Calculated properties

Q: What does LDA give for tetragonal MoFeGa₂Ge₂ [P4̄m2]?
A: The volume is 15.2 Å³/atom.

Q: What does LDA give for Ge_As (site 1 of 2) in hexagonal boron arsenide (BAs) [P6̄m2] (25% Ge doping)?
A: The theoretical gap between filled and empty levels is 0.000 eV.

Q: What does PBE give for the (11-20) surface of CuPt-ordered InGaP2 [R3m] (8.1 Å film)?
A: The ionization energy is 5.31 eV.

Q: What does PBE give for the (112̄0) surface plane of hexagonal BiPd [P6₃/mmc] (4.3 Å thick layer)?
A: The surface energy is 0.50 J/m2.

Task: estimate the r2SCAN result for the (101) surface plane of tetragonal cupric oxide (CuO) [P4₂/mmc] (7.6 Å thick layer) (remark: doubtful: it includes the strain energy of another functional's geometry).
Answer: surface energy 0.82 J/m2

Task: estimate the AM05 result for monoclinic HfZrSi₂C₄ [Cm] (remark: doubtful: it includes the strain energy of another functional's geometry).
Answer: energy of formation -0.04 eV/atom

Q: What does PBE give for P_C (site 1 of 2) in trigonal CSi₃ [P3m1] (1 of 8 replaced)?
A: The substitution energy is -0.38 eV.

Q: What does PBE give for Hg_Ga in rhombohedral La₂GaAlO₆ [R3̄] (1 of 4 replaced)?
A: The net spin moment of the cell is 0.999 μB and the largest spin moment on one atom is 0.171 μB.

Task: estimate the LDA result for a sheet of MnPTe₃.
Answer: net moment 0.84 μB/atom

Q: What does PBEsol give for the (112̄0) surface plane of rhombohedral CdHgZn₃S₅ [R3m] (3.9 Å thick layer)?
A: The surface energy is 0.31 J/m2.

Q: What does r2SCAN give for Ge3Si [Cm]?
A: The lattice constant a is 14.70 Å, the lattice constant b is 3.943 Å and the lattice constant c is 9.440 Å.

Task: estimate the HSE06@PBE result for the (110) surface plane of beta-silicon carbide (H-capped slab of thickness 4.6 Å).
Answer: theoretical band gap 3.72 eV
Experiment gives bulk SiC (3C, F-43m) a band gap of 2.36 eV (300 K).

Task: estimate the PBEsol result for a neutral As vacancy in RbMg2AsSe [I-4m2] (under -1% of biaxial strain in the (001) plane (on the ordered crystal's own axes), 25-atom cell).
Answer: theoretical widest gap near the Fermi level 0.396 eV and theoretical gap between filled and empty levels 0.000 eV

Q: What does PBE give for the (311) surface of NiCu2 [Fm-3m] (11.4 Å film) (remark: doubtful: it includes the strain energy of another functional's geometry)?
A: The surface energy is 1.49 J/m2.

Task: estimate the r2SCAN result for Sb_As in omeiite (OsAs₂) (1 of 16 replaced).
Answer: substitution energy 0.68 eV

Task: estimate the AM05 result for orthorhombic Co₂CSe [Pmn2₁].
Answer: theoretical band gap 0.00 eV